Computed values

With HSE06-D3//r2SCAN+rVV10, we obtain for acetic acid adsorbed on amorphous Si3N4 with 4.3 NH2 and 4.3 NH per nm² (non-dissociative adsorption, θ = 0.86 nm⁻²) (remark: not checked against measurements; one small patch, and a learned potential made the glass; the surface is metastable, as it has a lower form) an adsorption energy E_ads (negative = exothermic) of -1.05 eV.